Simulation summary

According to DFT (LDA), MgNiSn2 [Cmmm] has a density of states within about 0.2 eV of the Fermi level of 0.344 states/eV per atom and a mean Fermi velocity of 7.085 10⁵ m/s.
At the HSEsol level, the (10-10) surface of MgYAl4 [P-3m1] (4.8 Å film) (remark: doubtful) shows a density of states within about 0.2 eV of the Fermi level of 0.424 states/eV per atom.
According to DFT-HSE06, a (100)-oriented FeCo3Ni2 surface [C2/m, No. 12] (10.4 Å film) (remark: doubtful: the run may have ended in a false, metastable or unconverged electronic or spin state) has a density of states within about 0.2 eV of the Fermi level of 0.297 states/eV per atom, a spin polarisation near the Fermi level of -25.70 % and a largest spin moment on one atom of 3.140 μB.
At the DFT-r2SCAN level, a (110)-oriented Sc5MnCu4 surface [P4/mmm, No. 123] (4.5 Å film) shows a density of states within about 0.2 eV of the Fermi level of 0.842 states/eV per atom, a spin polarisation near the Fermi level of -12.27 % and a largest spin moment on one atom of 3.698 μB.
At the DFT-PBEsol level, a (100)-oriented ZrCoGe surface [P4/nmm, No. 129] (3.8 Å film) shows a density of states within about 0.2 eV of the Fermi level of 0.911 states/eV per atom.
At the DFT-PBEsol level, TaW5Mo4 [P4/mmm] (remark: doubtful) shows a density of states within about 0.2 eV of the Fermi level of 0.565 states/eV per atom.
According to DFT-PBEsol, a (001)-oriented Hf6Fe5Co surface [Immm, No. 71] (19.8 Å film) has a density of states within about 0.2 eV of the Fermi level of 0.693 states/eV per atom, a spin polarisation near the Fermi level of 1.74 % and a largest spin moment on one atom of 0.583 μB.
According to DFT-HSE06, Cu3Sn [P63/mmc, No. 194] has a density of states within about 0.2 eV of the Fermi level of 0.207 states/eV per atom.
At the DFT-PBEsol level, the (110) surface of La3Zn2Al [P4/mmm] (10.4 Å film) shows a density of states within about 0.2 eV of the Fermi level of 0.892 states/eV per atom.
At the SCAN+rVV10 level, TiCoNiZn [I-4m2, No. 119] shows a density of states within about 0.2 eV of the Fermi level of 0.425 states/eV per atom and a mean Fermi velocity of 4.185 10⁵ m/s.
At the DFT-PBEsol level, a film, in (001) orientation, of Pd2Ni (about 12 Å thick ({110} on the underlying cubic axes)) shows a density of states within about 0.2 eV of the Fermi level of 1.688 states/eV per atom, a spin polarisation near the Fermi level of -73.99 % and a largest spin moment on one atom of 0.943 μB.
At the DFT-r2SCAN level, a (10-10)-oriented La3FeAl3Si2 surface [P-62m, No. 189] (18.3 Å film) shows a density of states within about 0.2 eV of the Fermi level of 0.441 states/eV per atom.
According to DFT-r2SCAN, a (100) film of NbIr2Cu (about 8 Å thick ({110} on the underlying tetragonal axes), with Zn for the outermost Cu) has a density of states within about 0.2 eV of the Fermi level of 0.863 states/eV per atom.
At the HISS level, La2CuSn6 [Amm2, No. 38] (remark: doubtful) shows a density of states within about 0.2 eV of the Fermi level of 0.165 states/eV per atom.
At the DFT-r2SCAN level, the (001) surface of Au3Ag2In2 [C2/m] (12.9 Å film) shows a density of states within about 0.2 eV of the Fermi level of 0.284 states/eV per atom.
According to r²SCAN+D3(BJ), Y2PtTe [R-3m, No. 166] has a density of states within about 0.2 eV of the Fermi level of 0.562 states/eV per atom and a mean Fermi velocity of 3.508 10⁵ m/s.
According to DFT-PBEsol, a (10-10)-oriented W2Co3Ni3 surface [R32, No. 155] (3.9 Å film) has a density of states within about 0.2 eV of the Fermi level of 1.251 states/eV per atom, a spin polarisation near the Fermi level of -27.64 % and a largest spin moment on one atom of 1.247 μB.
At the DFT-PBEsol level, the (010) surface of WAs2 [Cmc21] (5.9 Å film) shows a density of states within about 0.2 eV of the Fermi level of 0.763 states/eV per atom.
At the HSEsol level, a (100)-oriented Pd8SbP2 surface [C2/m, No. 12] (3.5 Å film) shows a density of states within about 0.2 eV of the Fermi level of 0.513 states/eV per atom.
According to DFT-HSE06, Zr2NbCN2 [I4/mmm, No. 139] has a density of states within about 0.2 eV of the Fermi level of 0.255 states/eV per atom.
According to DFT-PBEsol, MnSn [P6/mmm, No. 191] has a density of states within about 0.2 eV of the Fermi level of 0.532 states/eV per atom, a spin polarisation near the Fermi level of -41.09 % and a largest spin moment on one atom of 2.278 μB.
According to r²SCAN+rVV10, YNiCuSi2 [I-4m2, No. 119] has a density of states within about 0.2 eV of the Fermi level of 0.365 states/eV per atom.
At the DFT-HSE06 level, the (010) surface of Ta3W2Mo2 [P-1] (11.9 Å film) shows a density of states within about 0.2 eV of the Fermi level of 0.564 states/eV per atom.
According to DFT-PBEsol, ordered Sr0.5Ca0.5F [R-3m, No. 166] has a density of states within about 0.2 eV of the Fermi level of 0.244 states/eV per atom and a mean Fermi velocity of 2.722 10⁵ m/s.
According to BLYP, Y3NiZn2Al3 [P-62m, No. 189] has a density of states within about 0.2 eV of the Fermi level of 0.697 states/eV per atom.
According to DFT-PBEsol, a (100)-oriented CaPd4In2 surface [I4/mcm, No. 140] (7.9 Å film) (remark: doubtful) has a density of states within about 0.2 eV of the Fermi level of 0.481 states/eV per atom.
At the DFT-r2SCAN level, a film, in (10-10) orientation, of AuPd2InSn2 (about 12 Å thick (on the ordered crystal's own axes), with Bi for the outermost Sn) shows a density of states within about 0.2 eV of the Fermi level of 0.305 states/eV per atom.
According to DFT-r2SCAN, a (110)-oriented Ru3PtGeSi3 surface [P4mm, No. 99] (10.6 Å film) (remark: doubtful) has a density of states within about 0.2 eV of the Fermi level of 0.301 states/eV per atom.
At the TASK level, a (10-10)-oriented Pt5Al surface [P-62m, No. 189] (16.6 Å film) shows a density of states within about 0.2 eV of the Fermi level of 0.899 states/eV per atom.
According to DFT-HSE06, CoPdSi [P4/nmm, No. 129] has a density of states within about 0.2 eV of the Fermi level of 0.358 states/eV per atom.
At the SOGGA level, a (111)-oriented Pt3O4 surface [Pm-3n, No. 223] (4.8 Å film) shows a density of states within about 0.2 eV of the Fermi level of 1.265 states/eV per atom.
According to DFT-PBEsol, a (001) slab of ferberite (FeWO4) [P2/c, No. 13] (7.4 Å film) has a density of states within about 0.2 eV of the Fermi level of 0.309 states/eV per atom, a spin polarisation near the Fermi level of -100 % and a largest spin moment on one atom of 3.392 μB.